Compound, System, Functional, Remark, Smallest bond length d(Si–H) [Å], Longest Si-H bond distance [Å], Length of the Si–N bond [Å], Height relative to the topmost heavy atom of the surface before adsorption [Å]
amorphous HfO2 with 6.7 F per nm², "Si atom (bonded to 3 H and N; one of 3 alike) of intact adsorbed trisilylamine, coverage 0.84 per nm²", r2SCAN+rVV10, "one small patch, and a learned potential made the glass; the surface is metastable, as it has a lower form", 1.48, 1.49, 1.79, -0.4
"(0001) face of wurtzite-structure ZnO after hydroxylation, carrying 5.6 OH bridges per nm²", "Si atom (in H8NSi3; bonded to 4 H and N) of reacted trisilylamine (split into H8NSi3 (on O and Zn) and H (on Zn)), surface coverage 0.92 nm⁻²", r2SCAN+rVV10, the slab has an unscreened polarization field; other products may be lower, 1.49, 1.65, 1.82, 1.4